Computed values

strontium aluminum niobate [P4/mmm] / CHGNet 0.3.0+D3(BJ) (machine-learned potential) / volume per atom 12.3 A^3/atom